a free-standing (-111) film of 6 cation layers cut from monoclinic (P21/c) Hf0.5Zr0.5O2, Hf and Zr in alternate planes, bare, doped with 2 Nd for Hf and 1 O vacancy per 44 Å² cell, dopants in the outermost cation layer by one-shot HSE06 on r2SCAN+rVV10 orbitals and geometries (remark: not checked against measurements) -> solution energy of neodymium for host + hexagonal Nd2O3 → Nd-doped host + monoclinic HfO2 -0.537 eV per Nd